compound, symmetry, system, lab value, method, calculated min. direct gap [eV]
alpha-WO3, P4/nmm, biaxially strained by -3% in the (110) plane, "unstrained WO3 (P21/c): smallest direct gap = 3.5 eV (direct optical gap, photoelectrochemical)", GGA-PBE, 0.634
Zr2SnSiO8, Pmmm, in the Ge2SnSiO8 lattice, -, GGA-PBEsol, 1.882